Relaxed structures from a DFT study of an O vacancy holding one H in amorphous In-W oxide (In:W = 5:1)

They can include metastable forms and reference structures, such as a clean host or a free molecule. Learned potentials proposed many of the starting structures, and made any amorphous part.

A periodic cell (HIn50O104W10, charge +1), relaxed in r2SCAN:
165
Lattice="13.115 0 0 0 13.115 0 0 0 13.115" pbc="T T T"
O 1.806 5.283 0.057
In 6.965 11.214 0.089
O 11.135 10.431 0.346
In 1.693 11.878 0.289
O 5.929 9.295 0.387
O 6.237 2.019 0.525
O 4.719 4.282 0.454
O 10.62 5.56 0.456
W 9.607 9.204 0.511
In 12.293 1.534 0.608
In 4.557 0.878 0.673
O 12.722 7.401 0.768
O 6.007 6.586 0.963
W 6.26 4.808 1.177
O 5.735 12.346 1.203
O 10.733 13.021 1.244
In 2.773 3.871 1.283
O 0.682 10.36 1.313
O 0.372 0.018 1.447
O 8.519 10.414 1.396
In 9.69 4.004 1.602
O 3.106 12.633 1.573
In 1.602 6.849 1.657
O 8.414 2.307 1.757
O 10.226 8.313 1.883
O 3.763 9.528 2.02
O 1.047 2.765 2.078
O 13.096 5.421 2.15
In 12.015 11.543 2.149
O 3.774 2.212 2.182
O 11.322 2.557 2.199
O 7.964 5.134 2.231
In 11.415 6.694 2.431
O 3.021 5.578 2.511
In 5.647 8.607 2.476
In 2.013 1.01 2.581
In 9.857 1.069 2.812
In 4.728 11.626 2.877
O 5.708 4.269 3
In 1.869 9.906 3.132
In 12.736 3.751 3.271
O 6.423 10.363 3.251
O 10.709 4.865 3.408
O 1.422 7.936 3.416
O 10.478 10.638 3.391
In 8.428 10.964 3.52
O 8.322 13.012 3.611
O 5.575 7.124 3.865
O 0.128 10.883 3.94
O 11.734 13.091 3.896
O 4.44 0.366 3.956
In 4.923 2.401 4.018
In 7.189 5.7 4.081
O 3.254 10.933 4.222
In 4.027 5.565 4.28
O 8.815 7.248 4.313
O 11.807 7.6 4.343
O 1.375 0.267 4.394
O 9.584 2.152 4.601
In 11.646 9.675 4.76
O 3.426 3.6 4.861
In 0.542 6.847 4.99
O 0.209 4.617 5.08
In 10.128 4.046 5.244
W 12.904 12.762 5.191
In 8.165 0.885 5.429
In 3.231 12.581 5.446
O 6.383 2.235 5.615
O 8.243 4.778 5.585
O 8.111 11.024 5.628
O 2.43 6.172 5.713
O 5.653 5.479 5.817
O 5.999 9.299 5.869
W 9.448 7.423 5.974
O 12.574 1.089 6.152
In 1.965 4.09 6.248
O 10.259 8.986 6.197
O 12.162 11.319 6.196
O 5.149 11.953 6.171
W 6.542 10.868 6.502
O 10.486 6.11 6.638
In 5.51 7.41 6.591
O 0.786 8.457 6.589
O 1.468 12.178 6.621
O 3.479 1.048 6.838
In 6.888 4.045 6.982
O 7.967 7.517 6.969
O 9.778 0.411 7.05
O 10.542 3.434 7.146
O 7.259 13.072 7.104
In 5.505 1.081 7.319
In 0.652 10.376 7.279
O 3.852 8.37 7.487
In 2.236 7.162 7.648
O 1.122 2.916 7.764
In 11.96 2.185 7.913
O 3.374 4.926 7.946
In 1.79 0.808 7.974
O 5.29 3.109 8.102
O 7.784 2.23 8.235
O 0.62 5.91 8.158
O 6.576 10.529 8.236
W 8.834 0.786 8.503
In 10.14 4.838 8.647
O 7.986 5.039 8.59
O 5.801 6.954 8.593
O 12.997 0.609 8.743
O 12.162 9.01 9.055
O 5.225 12.941 9.11
In 7.739 7.349 9.159
O 8.859 9.141 9.228
W 4.157 3.999 9.33
H 12.783 9.772 9.326
O 0.619 10.925 9.302
O 10.229 1.542 9.433
O 11.939 3.724 9.448
In 12.554 7.022 9.427
In 4.583 8.416 9.521
In 0.83 4.282 9.564
O 8.343 12.548 9.595
O 10.517 6.705 9.669
O 3.759 10.502 9.655
O 2.265 7.925 9.813
O 2.677 13.075 9.791
O 3.607 2.36 9.978
In 7.593 10.615 10.071
O 5.444 4.692 10.33
In 10.516 9.457 10.278
O 2.736 4.778 10.396
W 4.388 12.085 10.376
In 12.656 12.605 10.372
O 6.473 8.851 10.457
O 1.102 2.4 10.583
In 7.531 4.27 10.589
In 1.737 9.809 10.667
O 11.068 11.375 10.711
O 9.655 4.389 10.758
O 0.233 5.977 11.044
In 10.957 2.74 11.143
O 7.777 6.378 11.076
W 2.376 1.361 11.203
O 7.566 2.282 11.237
O 5.877 11.475 11.273
In 2.432 6.53 11.553
O 4.364 7.616 11.6
O 1.143 0.037 11.8
O 4.077 0.256 11.768
O 11.557 0.706 11.809
In 9.793 6.33 11.764
O 8.685 10.609 11.991
O 10.651 8.346 12.053
O 3.011 10.861 12.069
In 6.466 7.646 12.191
In 10.162 12.261 12.421
O 12.438 3.274 12.557
O 2.775 2.103 12.795
In 13.008 9.105 12.796
O 8.222 0.092 12.86
O 9.685 2.592 12.851
W 7.929 1.882 12.986
O 7.408 4.27 12.986
In 12.77 5.254 13.043
O 8.389 7.975 13.103
O 2.095 8.061 13.055
In 3.844 9.199 13.061

A periodic cell (HIn50O104W10, charge +1), relaxed in HSE06:
165
Lattice="13.115 0 0 0 13.115 0 0 0 13.115" pbc="T T T"
O 8.344 8.02 0.005
O 1.815 5.272 0.069
In 6.953 11.2 0.09
In 1.688 11.896 0.278
O 10.627 5.546 0.429
O 5.905 9.282 0.4
O 11.113 10.425 0.35
O 6.254 1.943 0.519
O 4.733 4.213 0.498
W 9.588 9.196 0.516
In 12.231 1.537 0.596
In 4.539 0.878 0.673
O 12.723 7.41 0.776
O 6.009 6.52 0.898
W 6.269 4.777 1.182
O 5.692 12.319 1.166
In 2.779 3.872 1.315
O 0.676 10.392 1.305
O 10.726 13.031 1.251
O 0.349 0.044 1.406
O 8.511 10.415 1.398
In 9.693 4.016 1.594
O 3.079 12.658 1.572
O 8.427 2.323 1.738
In 1.602 6.839 1.659
O 10.199 8.29 1.871
O 3.749 9.546 2.014
O 1.052 2.802 2.113
O 13.08 5.426 2.129
In 12.001 11.553 2.142
O 3.748 2.187 2.202
O 11.318 2.571 2.21
O 7.963 5.134 2.228
In 11.43 6.711 2.432
In 1.956 1.02 2.547
O 3.001 5.569 2.535
In 5.622 8.656 2.491
In 9.841 1.09 2.809
In 4.729 11.658 2.875
O 5.725 4.256 3.007
In 1.863 9.924 3.112
In 12.733 3.78 3.274
O 6.409 10.392 3.25
O 10.711 4.878 3.414
O 1.476 7.948 3.404
O 10.47 10.646 3.381
In 8.421 10.982 3.51
O 8.329 13.02 3.605
O 5.576 7.101 3.767
O 0.119 10.893 3.915
O 11.752 13.097 3.9
O 4.537 0.364 3.995
In 4.912 2.413 4.022
In 7.187 5.724 4.066
O 3.229 10.983 4.179
In 4.037 5.592 4.28
O 11.877 7.643 4.304
O 1.382 0.279 4.378
O 8.796 7.261 4.361
O 9.548 2.155 4.598
In 11.635 9.693 4.745
O 3.461 3.637 4.886
O 0.267 4.661 5.047
In 0.588 6.883 4.976
In 10.082 4.041 5.229
W 12.923 12.76 5.174
In 8.119 0.894 5.406
In 3.256 12.601 5.431
O 6.37 2.26 5.624
O 8.211 4.774 5.569
O 8.075 10.998 5.598
O 2.452 6.204 5.741
O 5.659 5.541 5.815
O 6.016 9.249 5.889
W 9.431 7.442 6.009
O 12.585 1.061 6.152
In 1.983 4.121 6.244
O 10.277 8.982 6.191
O 12.2 11.31 6.176
O 5.096 11.844 6.195
W 6.53 10.838 6.499
O 10.463 6.125 6.627
O 0.817 8.487 6.603
O 1.491 12.195 6.603
In 5.505 7.41 6.671
O 3.506 1.037 6.844
O 9.744 0.371 7.002
In 6.864 4.062 6.969
O 7.985 7.529 7.035
O 7.212 13.045 7.047
O 10.603 3.466 7.115
In 5.519 1.107 7.336
In 0.687 10.405 7.266
O 3.855 8.356 7.55
O 1.131 2.924 7.738
In 2.217 7.193 7.67
In 12.002 2.205 7.895
In 1.808 0.815 7.96
O 3.382 4.883 7.957
O 5.315 3.118 8.127
O 7.79 2.177 8.192
O 0.636 5.926 8.196
O 6.614 10.512 8.225
W 8.849 0.758 8.463
In 10.131 4.81 8.64
O 7.983 5.003 8.585
O 13.025 0.628 8.746
O 5.81 6.963 8.65
O 12.146 8.974 9.116
O 5.231 12.938 9.112
In 7.738 7.363 9.203
W 4.162 3.994 9.349
O 8.871 9.128 9.293
H 12.775 9.739 9.313
O 0.605 10.901 9.286
O 10.235 1.524 9.379
O 11.954 3.706 9.446
In 12.55 7 9.463
O 8.361 12.522 9.543
In 0.842 4.28 9.562
In 4.575 8.421 9.566
O 10.532 6.649 9.673
O 3.767 10.519 9.67
O 2.254 7.941 9.846
O 2.695 13.097 9.775
O 3.623 2.373 10.003
In 7.593 10.614 10.074
O 5.447 4.684 10.339
In 10.525 9.478 10.32
O 2.745 4.798 10.391
W 4.397 12.092 10.37
In 12.641 12.615 10.351
O 6.468 8.859 10.481
O 1.135 2.408 10.58
In 7.53 4.267 10.581
O 9.649 4.361 10.737
In 1.702 9.81 10.681
O 11.077 11.384 10.732
In 10.953 2.726 11.126
O 0.237 5.957 11.062
O 7.794 6.371 11.096
W 2.375 1.347 11.201
O 7.564 2.289 11.237
O 5.875 11.485 11.267
In 2.425 6.529 11.567
O 4.356 7.625 11.612
In 9.813 6.3 11.742
O 1.143 0.02 11.763
O 4.066 0.246 11.762
O 11.541 0.702 11.793
O 8.672 10.628 11.998
O 10.604 8.333 12.062
O 2.982 10.842 12.076
In 6.455 7.643 12.197
In 10.156 12.261 12.432
O 12.422 3.263 12.552
O 8.24 0.108 12.848
O 2.759 2.066 12.794
O 9.694 2.579 12.836
In 13.014 9.11 12.823
W 7.934 1.889 12.974
O 7.407 4.211 13.005
In 12.781 5.229 13.049
O 2.104 8.04 13.076
In 3.828 9.201 13.068

A periodic cell (HIn50O104W10, charge +1), relaxed in r2SCAN:
165
Lattice="13.115 0 0 0 13.115 0 0 0 13.115" pbc="T T T"
O 1.868 5.58 0.082
In 6.913 11.193 0.232
In 1.76 11.994 0.257
O 10.633 5.615 0.435
W 9.558 9.24 0.444
O 11.158 10.43 0.355
O 4.665 4.442 0.528
O 5.708 9.399 0.472
In 12.408 1.56 0.622
O 6.232 2.225 0.566
In 4.616 0.966 0.795
O 12.865 7.4 0.812
O 6.102 6.671 1.116
W 6.264 4.862 1.19
O 0.735 10.382 1.169
In 2.747 3.921 1.298
O 10.719 12.963 1.257
O 5.885 12.507 1.373
O 8.532 10.386 1.452
O 0.389 13.114 1.498
In 9.739 3.95 1.569
O 3.177 12.681 1.581
O 10.24 8.251 1.714
O 8.447 2.237 1.752
In 1.647 6.868 1.842
O 3.237 8.65 1.809
O 1.053 2.722 2.053
O 13.073 5.37 2.106
O 11.321 2.468 2.184
O 7.969 4.989 2.22
In 12.011 11.546 2.195
O 3.78 2.252 2.288
In 11.375 6.619 2.398
In 5.408 8.505 2.442
In 2.042 0.979 2.66
O 2.896 5.475 2.691
In 9.832 0.973 2.821
O 5.684 4.309 3.047
In 1.781 9.826 3.071
In 5.03 11.782 3.104
In 12.716 3.708 3.229
O 6.419 10.207 3.204
O 10.687 4.736 3.387
O 10.54 10.479 3.426
O 0.996 7.956 3.476
O 8.252 12.884 3.547
In 8.488 10.815 3.597
O 3.333 10.835 3.913
O 0.133 10.892 3.89
O 11.732 13.048 3.912
O 5.5 7.146 4.002
O 4.415 0.379 4.127
In 4.932 2.422 4.098
In 7.214 5.58 4.09
O 8.733 7.121 4.228
O 1.425 0.173 4.446
In 4.035 5.542 4.377
O 11.468 7.375 4.351
O 9.558 1.949 4.646
In 11.774 9.532 4.805
O 3.45 3.585 4.998
O 0.106 4.554 5.075
In 0.299 6.78 5.123
In 10.151 3.85 5.226
W 12.896 12.667 5.219
In 3.176 12.316 5.432
In 8.136 0.652 5.458
O 8.281 4.583 5.547
O 6.362 2.147 5.674
O 2.323 6.211 5.699
O 8.235 11.244 5.666
O 5.737 5.381 5.819
W 9.648 7.255 5.785
O 5.168 11.461 5.806
O 6.676 9.196 5.949
O 10.191 8.904 6.136
O 12.645 1.022 6.169
In 1.894 4.145 6.209
O 0.043 8.617 6.153
O 12.049 11.341 6.235
In 5.764 7.401 6.375
W 6.67 10.878 6.546
O 1.377 11.832 6.515
O 10.672 5.938 6.556
O 8.259 7.187 6.91
In 6.913 3.94 6.971
O 3.456 0.531 7.055
O 4.043 8.397 7.086
O 7.021 12.912 7.08
O 9.636 0.336 7.151
O 10.53 3.26 7.154
In 5.424 1.105 7.424
In 0.286 10.176 7.523
In 2.549 7.113 7.67
In 12.221 2.33 7.818
O 1.105 3.164 7.793
O 3.491 5.121 7.932
O 5.18 3.136 8.085
O 0.705 6.145 8.105
H 1.819 9.345 8.128
In 1.75 0.031 8.151
O 7.615 2.097 8.252
O 6.411 10.516 8.318
O 6.05 7.216 8.441
W 8.807 0.796 8.632
In 10.133 4.768 8.568
O 7.992 4.911 8.583
O 13.061 0.773 8.83
In 8.001 7.27 9.041
In 4.877 8.813 9.056
O 12.417 9.108 9.223
W 4.176 4.139 9.33
In 12.411 7.075 9.263
O 8.832 9.21 9.332
O 5.37 0.066 9.359
O 11.925 3.797 9.428
O 0.823 11.415 9.36
In 0.813 4.427 9.515
O 10.361 6.748 9.509
O 10.117 1.605 9.556
O 3.903 10.764 9.562
O 2.926 7.923 9.673
O 8.351 12.496 9.659
O 2.796 0.114 9.979
O 3.707 2.523 10.142
In 10.627 9.581 10.134
In 1.979 9.856 10.139
O 5.48 4.876 10.245
In 7.526 10.611 10.178
O 2.718 4.881 10.344
W 4.471 12.262 10.536
In 12.678 12.784 10.482
O 1.147 2.597 10.647
In 7.542 4.326 10.628
O 6.24 9.006 10.642
O 9.675 4.482 10.761
O 11.177 11.423 10.826
O 0.186 6.066 10.937
O 7.743 6.47 11.019
In 10.973 2.847 11.172
W 2.43 1.587 11.268
O 7.529 2.332 11.259
In 2.38 6.687 11.413
O 5.921 11.598 11.447
In 9.759 6.404 11.748
O 1.147 0.278 11.907
O 4.111 0.398 11.937
O 11.517 0.815 11.872
O 1.437 8.726 11.853
O 10.741 8.411 11.966
O 3.012 10.99 11.958
O 8.688 10.661 12.076
O 4.191 7.461 12.153
In 6.312 7.652 12.2
In 10.137 12.317 12.443
O 12.437 3.356 12.605
O 9.613 2.713 12.826
O 8.189 0.135 12.857
O 2.806 2.318 12.869
O 7.333 4.461 12.903
In 12.774 9.117 12.902
In 3.632 9.269 12.947
W 7.906 1.908 13.008
In 12.829 5.349 13.005
O 8.344 8.053 12.963

A periodic cell (HIn50O104W10, charge +1), relaxed in HSE06:
165
Lattice="13.115 0 0 0 13.115 0 0 0 13.115" pbc="T T T"
O 1.877 5.584 0.094
In 6.914 11.185 0.221
In 1.733 11.998 0.235
O 11.154 10.436 0.347
O 10.633 5.623 0.431
W 9.557 9.251 0.434
O 6.214 2.086 0.484
O 5.728 9.387 0.483
In 12.339 1.57 0.618
O 4.698 4.388 0.585
In 4.58 0.919 0.807
O 12.874 7.403 0.82
O 6.111 6.65 1.067
W 6.281 4.862 1.221
O 0.73 10.399 1.16
In 2.763 3.906 1.319
O 10.693 12.974 1.266
O 8.531 10.379 1.447
O 5.825 12.437 1.355
O 0.344 0.018 1.454
In 9.724 3.966 1.558
O 3.111 12.703 1.566
O 8.413 2.276 1.732
O 10.235 8.252 1.684
In 1.654 6.853 1.843
O 3.256 8.667 1.798
O 1.05 2.754 2.077
O 13.054 5.379 2.098
O 11.298 2.474 2.196
O 7.975 5.036 2.235
In 11.991 11.567 2.201
O 3.76 2.21 2.312
In 11.366 6.624 2.391
In 5.409 8.506 2.443
In 1.967 0.982 2.621
O 2.904 5.468 2.697
In 9.777 0.997 2.802
In 1.783 9.84 3.049
O 5.719 4.292 3.051
In 5.063 11.759 3.13
In 12.696 3.728 3.22
O 6.426 10.185 3.22
O 10.675 4.726 3.39
O 10.536 10.487 3.42
O 1.058 7.959 3.466
O 8.242 12.879 3.54
In 8.491 10.818 3.591
O 0.13 10.896 3.865
O 3.32 10.871 3.87
O 11.755 13.052 3.925
O 5.503 7.122 3.958
In 4.916 2.411 4.106
In 7.217 5.601 4.106
O 4.537 0.345 4.181
O 8.747 7.114 4.263
O 11.492 7.391 4.325
O 1.438 0.175 4.427
In 4.04 5.562 4.383
O 9.505 1.935 4.64
In 11.774 9.547 4.793
O 3.475 3.611 5.009
O 0.145 4.593 5.028
In 0.327 6.81 5.097
In 10.103 3.825 5.211
W 12.916 12.663 5.215
In 8.086 0.638 5.447
In 3.184 12.327 5.412
O 8.257 4.573 5.553
O 8.167 11.222 5.636
O 6.337 2.178 5.69
O 2.333 6.215 5.727
O 5.745 5.416 5.831
W 9.673 7.262 5.8
O 5.076 11.331 5.863
O 6.678 9.162 5.972
O 0.059 8.637 6.11
O 10.222 8.904 6.131
O 12.676 1.005 6.17
In 1.886 4.155 6.17
O 12.072 11.343 6.222
In 5.777 7.392 6.44
O 10.686 5.945 6.537
W 6.625 10.848 6.545
O 1.392 11.824 6.496
O 8.313 7.194 6.944
O 3.442 0.528 7.044
In 6.894 3.941 6.976
O 6.921 12.884 6.989
O 9.579 0.32 7.144
O 10.592 3.285 7.125
O 4.059 8.361 7.139
In 5.397 1.116 7.417
In 0.295 10.16 7.505
In 2.56 7.094 7.707
In 12.264 2.342 7.806
O 1.101 3.229 7.774
O 3.541 5.142 7.978
O 5.181 3.137 8.116
H 1.812 9.332 8.137
O 7.604 2.055 8.24
O 0.718 6.178 8.168
In 1.763 13.099 8.151
O 6.427 10.505 8.318
O 6.1 7.242 8.488
W 8.812 0.797 8.64
In 10.153 4.754 8.563
O 8.015 4.879 8.583
O 13.096 0.783 8.819
In 8.048 7.266 9.058
In 4.88 8.806 9.091
O 12.366 9.111 9.171
In 12.422 7.097 9.315
O 5.366 0.065 9.358
O 11.934 3.781 9.43
W 4.186 4.143 9.36
O 8.839 9.201 9.392
O 0.818 11.407 9.352
O 10.123 1.603 9.541
In 0.815 4.438 9.523
O 10.381 6.72 9.51
O 3.905 10.778 9.578
O 8.339 12.492 9.631
O 2.935 7.942 9.694
O 2.808 0.127 9.965
In 10.637 9.617 10.142
In 1.985 9.869 10.147
O 3.704 2.537 10.167
In 7.523 10.612 10.179
O 5.493 4.856 10.273
O 2.722 4.895 10.352
W 4.473 12.275 10.53
In 12.673 12.802 10.458
O 1.161 2.6 10.645
In 7.565 4.335 10.628
O 6.221 9.037 10.674
O 9.689 4.491 10.762
O 11.173 11.455 10.822
O 0.18 6.053 10.96
O 7.762 6.461 11.04
O 7.575 2.349 11.232
In 10.971 2.857 11.176
W 2.425 1.585 11.269
In 2.376 6.702 11.425
O 5.913 11.617 11.446
In 9.784 6.409 11.74
O 1.366 8.727 11.8
O 1.151 0.261 11.868
O 4.087 0.389 11.933
O 11.515 0.82 11.862
O 10.74 8.424 11.957
O 2.999 10.966 11.975
O 8.684 10.688 12.081
O 4.185 7.482 12.151
In 6.316 7.658 12.194
In 10.139 12.332 12.445
O 12.43 3.36 12.611
O 8.217 0.169 12.84
O 9.632 2.718 12.835
O 2.776 2.305 12.868
O 8.343 8.091 12.943
In 12.772 9.116 12.924
W 7.902 1.928 12.98
O 7.334 4.357 12.962
In 12.841 5.342 13.017
In 3.673 9.286 12.957
